{"formula": "W₅Zn₄CuBa₁₀O₃₀", "sg": "C2/m", "xc": "r²SCAN", "ΔHf [eV per atom]": -2.66}
{"formula": "Tl3Rh3NpS8", "sg": "R-3m", "xc": "r²SCAN", "ΔHf [eV per atom]": -0.79}